First-principles data

Task: estimate the r²SCAN molecular dynamics result for one impact of a neutral 15 eV Ar atom on fluorinated m-HfO$_{2}$($\bar{1}$11) slab with F coverage of 18.3 nm⁻² (incident along the normal, aimed at a point 0.1 Å from the highest Hf atom, on a line that passes 0.54 Å from F 1.8 Å above the top and 0.10 Å from Hf at the top, slab at 0 K) (remark: the total energy wasn't well conserved; one trajectory, not a mean).
Answer: maximum recoil energy E$_{r}$,max of O slab atoms 0.37 eV, maximum recoil energy E$_{r}$,max of Hf slab atoms 0.73 eV and maximum recoil energy E$_{r}$,max of F slab atoms 8.23 eV